Simulation summary

| compound | system | theory | remark | result |
|---|---|---|---|---|
| amorphous Ga-Zn-O with Ga:Zn = 1:1 | O atom (bonded to 2 Ga and 1 Zn; 2.87 Å from the defect) at interstitial H (charge -1; as H on metal; nearest metals Zn at 1.6 Å, Ga at 2.1 Å, Ga at 2.4 Å, Zn at 3.0 Å and Zn at 3.1 Å) | DFT-r2SCAN | such values missed their lab check; a learned potential made the glass; usually not the lowest form at this charge | nuclear quadrupole coupling constant C_Q of ¹⁷O 4.51 MHz; quadrupolar asymmetry 0.28 |
| amorphous 2:1:3 indium-gallium-zinc oxide | O atom (bonded to 4 In; 2.91 Å from the defect) at interstitial H (charge +1; as a hydroxyl; nearest metals Zn at 2.4 Å, Zn at 2.4 Å, In at 2.5 Å, In at 2.6 Å and In at 2.7 Å) | HSE06 on r2SCAN geometries | such values missed their lab check; a learned potential made the glass | nuclear quadrupole coupling constant C_Q of ¹⁷O -0.85 MHz |
| amorphous 1:3:6 indium-gallium-zinc oxide | O atom (neighbours Zn at 1.97 Å (which has 4 O), Zn at 2.04 Å (4 O), In at 2.09 Å (5 O), In at 2.33 Å (6 O); 2.45 Å from the defect) at an O vacancy (charge 0; the missing O was bonded to 1 Ga and 3 Zn; nearest metals Ga at 1.4 Å, Zn at 1.7 Å, Zn at 1.8 Å, Zn at 2.5 Å and Zn at 3.5 Å) | HSE06 on r2SCAN geometries | such values missed their lab check; a learned potential made the glass | nuclear quadrupole coupling constant C_Q of ¹⁷O -1.67 MHz; quadrupolar asymmetry 0.58 |
| amorphous In-Ga-Zn oxide (In:Ga:Zn = 2:3:1) | O atom (bonded to 1 In and 2 Ga; 2.65 Å from the defect) at interstitial H (charge -1; as H on metal; nearest metals Ga at 1.5 Å, Ga at 2.4 Å, Ga at 2.8 Å, Ga at 3.1 Å and Ga at 3.3 Å) | LAK on r2SCAN geometries | such values missed their lab check; a learned potential made the glass; usually not the lowest form at this charge; includes a lasting rearrangement of the glass | nuclear quadrupole coupling constant C_Q of ¹⁷O 4.50 MHz |
| amorphous In-Ga-Zn oxide (In:Ga:Zn = 1:2:1) | O atom (bonded to 2 Ga and 1 Zn at 1.87 to 1.96 Å), defect-free, quenched sample 7 | LAK on r2SCAN geometries | such values missed their lab check; a learned potential made the glass; the sign means little, as η is near 1 | nuclear quadrupole coupling constant C_Q of ¹⁷O 4.93 MHz |
| amorphous In-Ga-O with In:Ga = 1:5 | O atom (bonded to 1 In and 2 Ga; 2.96 Å from the defect) at interstitial H (charge -1; as H on metal; nearest metals Ga at 1.5 Å, Ga at 2.3 Å, Ga at 2.9 Å, Ga at 3.3 Å and In at 3.4 Å) | DFT-r2SCAN | such values missed their lab check; a learned potential made the glass; usually not the lowest form at this charge | nuclear quadrupole coupling constant C_Q of ¹⁷O 6.17 MHz; quadrupolar asymmetry 0.27 |
| amorphous 2:1:1 indium-gallium-zinc oxide | O atom (bonded to 2 In, 1 Ga and 1 Zn; 2.75 Å from the defect) at an O vacancy holding one H (charge -1; as H on metal; the missing O was bonded to 1 In, 2 Ga and 1 Zn; nearest metals Ga at 1.6 Å, Ga at 1.6 Å, Zn at 2.1 Å, In at 2.1 Å and In at 3.7 Å) | LAK on r2SCAN geometries | such values missed their lab check; a learned potential made the glass; it may ionize in a larger cell; metals trap two of the electrons, and in HSE06 such forms are almost never as stable as charge +1 | nuclear quadrupole coupling constant C_Q of ¹⁷O 2.23 MHz |
| amorphous In-Ga-Zn oxide (In:Ga:Zn = 3:2:1) | O atom (bonded to 2 In and 1 Ga; 3.61 Å from the defect) at interstitial H (charge -1; as H on metal; nearest metals Zn at 1.8 Å, In at 1.8 Å, In at 2.7 Å, Zn at 3.3 Å and Zn at 3.3 Å) | DFT-r2SCAN | such values missed their lab check; a learned potential made the glass; usually not the lowest form at this charge | nuclear quadrupole coupling constant C_Q of ¹⁷O 5.34 MHz; quadrupolar asymmetry 0.39 |
| amorphous 2:1:2 indium-gallium-zinc oxide | O atom (bonded to 3 In and 1 Zn at 2.02 to 2.18 Å), defect-free, melt-quenched sample 7 | LAK on r2SCAN geometries | such values missed their lab check; a learned potential made the glass | nuclear quadrupole coupling constant C_Q of ¹⁷O 1.62 MHz |
| amorphous 1:1:2 indium-gallium-zinc oxide | O atom (neighbours Ga at 1.85 Å (which has 4 O), Ga at 1.87 Å (4 O), Zn at 1.89 Å (4 O); 3.71 Å from the defect) at an O vacancy (charge 0; the missing O was bonded to 2 Ga and 1 Zn; nearest metals Zn at 1.5 Å, Ga at 1.8 Å, Ga at 2.1 Å, Zn at 3.1 Å and Zn at 3.3 Å) | HSE06 on r2SCAN geometries | such values missed their lab check; a learned potential made the glass; includes a lasting rearrangement of the glass | nuclear quadrupole coupling constant C_Q of ¹⁷O 4.45 MHz; quadrupolar asymmetry 0.45 |
| amorphous Ga-Zn-O with Ga:Zn = 2:1 | O atom (bonded to 2 Ga and 2 Zn; 3.73 Å from the defect) at an O vacancy holding two H (charge 0; as two H on metals; the missing O was bonded to 2 Ga and 1 Zn; nearest metals Ga at 1.7 Å, Ga at 1.9 Å, Zn at 2.0 Å, Zn at 3.0 Å and Ga at 3.1 Å) | HSE06 on r2SCAN geometries | such values missed their lab check; a learned potential made the glass | nuclear quadrupole coupling constant C_Q of ¹⁷O 2.87 MHz |
| amorphous In-Ga-O with In:Ga = 3:1 | O atom (bonded to 2 In and 1 Ga at 1.88 to 2.11 Å), defect-free, melt-quenched sample 6 | r2SCAN with semicore states | such values missed their lab check; a learned potential made the glass | nuclear quadrupole coupling constant C_Q of ¹⁷O 4.28 MHz |
| amorphous 1:3:2 indium-gallium-zinc oxide | O atom (bonded to 3 Ga; 2.80 Å from the defect) at an O vacancy (charge 0; the missing O was bonded to 2 Ga and 1 Zn; nearest metals Ga at 1.7 Å, Ga at 1.7 Å, Zn at 2.8 Å, Ga at 3.2 Å and Ga at 3.3 Å) | HSE06 on r2SCAN geometries | such values missed their lab check; a learned potential made the glass | nuclear quadrupole coupling constant C_Q of ¹⁷O 6.04 MHz |
| amorphous Ga2O3 | O atom (bonded to 3 Ga; 3.61 Å from the defect) at an O vacancy holding one H (charge +1; as H on metal; the missing O was bonded to 3 Ga; nearest metals Ga at 1.9 Å, Ga at 2.2 Å, Ga at 2.6 Å, Ga at 2.7 Å and Ga at 2.9 Å) | DFT-r2SCAN | such values missed their lab check; a learned potential made the glass | nuclear quadrupole coupling constant C_Q of ¹⁷O 4.68 MHz; quadrupolar asymmetry 0.20 |
| melt-quenched amorphous InGaZnO4 (quench rate 3 K/ps) | O atom (bonded to 2 In and 2 Ga; 3.13 Å from the defect) at an O vacancy holding one H (charge -1; as H on metal; the missing O was bonded to 1 In, 1 Ga and 1 Zn; nearest metals Zn at 1.7 Å, In at 2.0 Å, Ga at 2.6 Å, Ga at 3.4 Å and Ga at 3.6 Å) | DFT-r2SCAN | such values missed their lab check; a learned potential made the glass; metals trap two of the electrons, and in HSE06 such forms are almost never as stable as charge +1 | nuclear quadrupole coupling constant C_Q of ¹⁷O 3.02 MHz; quadrupolar asymmetry 0.45 |
| In2O3 (amorphous) | O atom (bonded to 4 In; 2.92 Å from the defect) at an O vacancy (charge +2; the missing O was bonded to 4 In; nearest metals In at 2.5 Å, In at 2.5 Å, In at 2.5 Å, In at 2.7 Å and In at 3.5 Å) | HSE06 on r2SCAN geometries | such values missed their lab check; a learned potential made the glass | nuclear quadrupole coupling constant C_Q of ¹⁷O 2.63 MHz |